Computed values

* Cs₃La₂CeTe₆ [C2/m]: r2SCAN+rVV10 sizes of spin moments (with spin-orbit coupling, Ce) 1.03 μB, net spin moment (with spin-orbit coupling) 0.99 μB per formula unit
* NaPuSn₂Br₈ [P-1]: r2SCAN+rVV10 sizes of spin moments (with spin-orbit coupling, Pu) 4.63 μB, net spin moment (with spin-orbit coupling) 4.85 μB per formula unit
* La₂CoSnO₆ [P2₁/c]: r2SCAN+U sizes of spin moments (with spin-orbit coupling, Co) 2.62 μB
* Li₂Sc₂USe₆ [C2/m]: r2SCAN sizes of spin moments (with spin-orbit coupling, U) 1.84 μB
* Gd₂IrAl₄Ge₂ [I4/mmm]: r2SCAN sizes of spin moments (with spin-orbit coupling, Gd) 7.10 μB
* K2CuHgF6 [I4/m]: r2SCAN+U sizes of spin moments (with spin-orbit coupling, Cu) 0.79 μB
* ZnCm₆Si₂S₁₄ [P3]: r2SCAN sizes of spin moments (with spin-orbit coupling, Cm) 6.53 μB
* Rb₂Hg(HF₂)F₄ [C2/m]: r2SCAN sizes of spin moments (with spin-orbit coupling, Hg) 0.33 μB
* Ca₃Ac₂PuN₆ [C2/m]: r2SCAN sizes of spin moments (with spin-orbit coupling, Pu) 2.17 μB
* Ti₅NiSn₂ [Pm]: r2SCAN sizes of spin moments (with spin-orbit coupling, Ni) 0.28 μB
* Mg₄MoPt₁₅ [P4/mmm]: r2SCAN sizes of spin moments (with spin-orbit coupling, Mo) 0.42 μB
* RbTl₂V₃F₁₂ [R-3m]: r2SCAN+U sizes of spin moments (with spin-orbit coupling, V) 1.51 μB, net spin moment (with spin-orbit coupling) 6.00 μB per formula unit